B3LYP-D4/C-PCM predicts that the breaking of the Al-As bond in a cluster model of AlAs, AlCl₂(H₂O)-AsH₂, on reaction with H₃PO₄ in the aqueous phase (explicit solvation by 3 further H2O, 1 mol dm⁻³ etchant, mechanism in which the metal first coordinates the new ligand) (remark: this method missed its lab check; the metal has fewer neighbors than in many solids, so may react far more easily than its film; the metal may hold too few waters; ωB97M-V's barriers on metals are below measured ones) has a Gibbs energy rise at 25 °C (between the two points that set ωB97M-V's barrier) of 46.3 kJ/mol. HSE06 on r²SCAN geometries gives a Zn atom (bonded to 4 O; 3.31 Å from the defect) at an O vacancy with one H 2.9 Å away (charge -1; as H on metal; the missing O was bonded to 4 Zn; the metals nearest to the vacant site are Zn at 1.5 Å, Zn at 1.6 Å, Zn at 1.8 Å, Zn at 2.3 Å and Zn at 3.2 Å) in non-crystalline In-Zn oxide of metal composition In:Zn = 1:2 (remark: such values missed their lab check; a learned potential made the glass; it may ionize in a larger cell; metals trap two of the electrons, and in HSE06 such forms are almost never as stable as charge +1) a quadrupole coupling C_Q of ⁶⁷Zn of 23.3 MHz. rev-vdW-DF2 gives Al(N(CH₃)₂)F₂ adsorbate on RuAl(110) with mixed Al/Ru termination (remark: this method missed its lab check on binding energies) a harmonic free energy of adsorption at 10 Pa (200 °C) of -0.92 eV, a harmonic free energy of adsorption at 10 Pa (300 °C) of -0.63 eV and a harmonic free energy of adsorption at 10 Pa (400 °C) of -0.35 eV. r²SCAN+rVV10 gives O2 adsorbed on fluorinated MgO(111), with 13.1 bridging F per nm² (coverage 1.09 per nm², intact) (remark: not checked against measurements) an adsorption energy (negative if bound) of -0.11 eV.